Task: estimate the r2SCAN+rVV10 result for CsAg₂Br₃ (Cmcm).
Answer: hole eff. mass (a direction) 1.6 m_e, effective mass of holes in the b direction 2.3 m_e and hole effective mass along the c axis 5.5 m_e

Task: estimate the r2SCAN+rVV10 result for Fr2EuBr4 (I4/mmm).
Answer: in-plane (ab) hole effective mass 16 m_e

Q: What does r2SCAN+rVV10 give for C₃₂H₃₄N₄O₆ (P1̄)?
A: The effective mass of holes in the b direction is 8.4 m_e.

Q: What does r2SCAN meta-GGA give for Pd(SeO₃)₂ (P2₁/c)?
A: The effective mass of holes normal to the (100) plane is 1.8 m_e, the effective mass of holes in the b direction is 4.2 m_e and the hole effective mass along the c axis is 6.3 m_e.

Task: estimate the r2SCAN meta-GGA result for Na₂CaHfO₄ (P2/m).
Answer: effective mass of holes in the b direction 0.75 m_e, hole eff. mass (a direction) 1.8 m_e and hole effective mass perpendicular to the ab plane 32 m_e

Task: estimate the r2SCAN meta-GGA result for ThZrGe₂O₈ (I4̄m2).
Answer: in-plane (ab) hole effective mass 0.74 m_e and hole effective mass along the c axis 12 m_e

Q: What does r2SCAN+rVV10 give for Pb₂InNpCl₈ (P2/m)?
A: The effective mass of holes in a direction inclined at 3° to [101] is 5.4 m_e and the effective mass of holes in the [101̄] direction is 47 m_e.

Q: What does r2SCAN+rVV10 give for Na₂CuHgCl₆ (P1)?
A: The mh* (21° from b) is 5.2 m_e, the mh at 17° to the (100) plane normal is 13 m_e and the effective mass of holes in a direction inclined at 21° to [011̄] is 16 m_e.